Computed values

Q: What does DD-PBE0 on HSE06 geometries give for Cu on Zn's site next to a vacancy of Zn in wurtzite ZnO (P63mc) (charge +1, spin 2, about C1 symmetry, nucleus: Cu with 4 O at 1.82 to 1.94 Å, part of the defect and with the most spin) (remark: transition-metal guests' couplings missed their lab check; the ground state is unsure; sensitive to the k-mesh; much of the isotropic part may be the PAW potential's error; the orbital term is left out, and may be large)?
A: The isotropic ⁶³Cu hyperfine coupling a is -122 MHz.

Q: What does DD-PBE0 on HSE06 geometries give for a Cu_{In} center in bixbyite indium sesquioxide (charge -1, spin 1/2, on the In site with 6 O at a mean 2.19 Å, about C2 symmetry, nucleus: Cu with 4 O at 1.99 to 2.17 Å, part of the defect and with the most spin) (remark: transition-metal guests' couplings missed their lab check; much of the isotropic part may be the PAW potential's error; the orbital term is left out, and may be large)?
A: The isotropic ⁶³Cu hyperfine coupling a is -305 MHz.

Q: What does DD-PBE0 on HSE06 geometries give for the Cu_{i}-B_{Si} associate in α-quartz silicon(IV) oxide (charge +1, spin 1/2, about C1 symmetry, nucleus: Cu with 3 O at 1.84 to 2.00 Å and 1 B at 2.53 Å, part of the defect and with the most spin) (remark: transition-metal guests' couplings missed their lab check; much of the isotropic part may be the PAW potential's error; the orbital term is left out, and may be large)?
A: The isotropic ⁶³Cu hyperfine coupling a is -37.0 MHz.

Q: What does PBEsol on HSE06 geometries give for Cu on Si's site in diamond cubic Si (Fd-3m) (charge +1, spin 1, about C3v symmetry, nucleus: Cu with 4 Si at 2.35 to 2.42 Å, part of the defect and with the most spin) (remark: transition-metal guests' couplings missed their lab check; the ground state is unsure; much of the isotropic part may be the PAW potential's error; the orbital term is left out, and may be large)?
A: The isotropic ⁶³Cu hyperfine coupling a is -16.0 MHz.

Q: What does PBEsol on HSE06 geometries give for a Cu_{Ti} center in anatase (titanium(IV) oxide) (charge -2, spin 1/2, about C2v symmetry, nucleus: Cu with 6 O at 1.95 to 2.32 Å, part of the defect and with the most spin) (remark: transition-metal guests' couplings missed their lab check; much of the isotropic part may be the PAW potential's error; the orbital term is left out, and may be large)?
A: The isotropic ⁶³Cu hyperfine coupling a is -184 MHz.

Task: estimate the PBEsol on HSE06 geometries result for Cu on Si's site in 4H-SiC (P63mc) (4H polytype, charge 0, spin 3/2, on the hexagonal site of Si, about C3v symmetry, nucleus: Cu with 4 C at 2.01 to 2.02 Å, part of the defect and with the most spin) (remark: transition-metal guests' couplings missed their lab check; much of the isotropic part may be the PAW potential's error; the orbital term is left out, and may be large).
Answer: isotropic ⁶³Cu hyperfine coupling a -68.5 MHz

Q: What does DFT-HSE06 give for Cu on Hf's site in HfZrO4 (Pc) (polar orthorhombic phase, Hf and Zr in alternate (001) planes, charge +1, spin 2, about C1 symmetry, nucleus: Cu with 6 O at 1.94 to 2.22 Å, part of the defect and with the most spin) (remark: transition-metal guests' couplings missed their lab check; this charge is never the stable one; a lower, rearranged state exists; much of the isotropic part may be the PAW potential's error; the orbital term is left out, and may be large)?
A: The isotropic ⁶³Cu hyperfine coupling a is -169 MHz.